GGA-PBE predicts that substitutional Ga on the Ge site (site 2 of 6) in ordered Ge0.75Si0.25 (P3m1) (1 in 24) has an energy of substitution of 0.24 eV.